We ran G0W0 from r2SCAN on NiAs-type ScTe in P63/mmc and found that its τ$_e$ at 2 eV (G₀W₀) is 1.6 fs, its G0W0 electron inelastic mean free path at 2 eV is 0.4 nm, its G0W0 electron inelastic mean free path at 5 eV is 0.6 nm, its G0W0 hole lifetime at 2 eV is 15.8 fs and its hot-hole inelastic mean free path λ$_h$ at 2 eV from one-shot GW is 7.4 nm. When the Li-Sr-Ag compound Li$_2$SrAg$_2$ in #123 is calculated with G0W0 from r2SCAN, the τ$_e$ at 2 eV (G₀W₀) is 3.4 fs, the G0W0 electron inelastic mean free path at 2 eV is 2.2 nm, the G0W0 electron inelastic mean free path at 5 eV is 0.6 nm, the G0W0 hole lifetime at 2 eV is 3.3 fs and the hot-hole inelastic mean free path λ$_h$ at 2 eV from one-shot GW is 2.8 nm.